First-principles data

[PET-OMAD-S (machine-learned potential)] CoAl (P213, cubic): volume = 11.7 Å^3/atom
[PET-OMat-S (machine-learned potential)] SiGe (P63/mmc), -2.4% uniaxial strain along [11-20]: strain energy = 5.571 meV/atom, uniaxial stress (tension positive) = -3.392 GPa